Calculated properties

Formula; Space group; System; Functional; Remark; Result
InGaSSe; #160; -; r2SCAN+rVV10; doubtful: it includes the strain energy of another functional's geometry; formation energy -0.7 eV per atom
HfWS2Se2; #156; P = 0.5 GPa; optB88-vdW; -; density of states within about 0.4 eV of the Fermi level 0.186 states/eV per atom
CuGaSTe; #160; -; PET-MAD-S 1.6+D3(BJ) (machine-learned potential); without LO-TO splitting; highest zone-center phonon frequency 387 cm⁻¹
ordered CdS0.75Se0.25; #12; under biaxial strain of -0.5% in the (001) plane; r2SCAN meta-GGA; -; "lattice constant a 12.88 Å; lattice constant b 3.883 Å; lattice constant c 6.791 Å; density 6.206 g/cm³; mean distance to the nearest neighbour 2.720 Å; shortest distance from Se to its first shell of neighbours 2.804 Å"